First-principles data

Compound & Functional & Remark & Result \\
\hline
amorphous Ge–Sb–Se–S (13 at.% Ge, 35 at.% Sb, 16 at.% Se and 36 at.% S) & r²SCAN with HSE06's shift & a learned potential made the glass; this method failed a lab check: Tauc gap, between like materials & computed Tauc optical gap 1.11 eV \\
amorphous Ba$_{0.34}$Ti$_{0.07}$Te$_{0.59}$O$_{x}$ & r²SCAN with HSE06's shift & a learned potential made the glass & computed Tauc optical gap 3.81 eV; refractive index at 633 nm 1.965 \\